First-principles data

r2SCAN predicts that SnAuAs (R3m) has a ΔHf of -0.02 eV atom⁻¹. r2SCAN gives IrV (Pmma) (same cell size and shape as CrIr) a frequency of the lowest Γ-point optical mode (negative values denote imaginary frequencies) of 86.78 cm-1. r²SCAN+D3(BJ)-ATM gives RhKF6 (R-3) a ΔHf of -2.04 eV atom⁻¹. r2SCAN gives TiHfB4 (P6/mmm) (superlattice, 1/1 stacking) an intraband plasma frequency ωp (isotropic average) of 4.149 eV, an in-plane Drude plasma frequency of 4.331 eV, an unscreened plasma frequency along c of 3.757 eV, a ρ × λ (directional average) of 22.09 10⁻¹⁶ Ω m², a basal-plane ρλ of 19.77 10⁻¹⁶ Ω m² and a c-axis resistivity scaling figure of merit (ρ0λ) of 28.85 10⁻¹⁶ Ω m².